We ran HSE03 on the hexagonal ScCo2 (10-10) surface in P63/mmc (film 8.2 angstroms in thickness) and found that its magnetic moment is 0.92 Bohr magnetons per atom.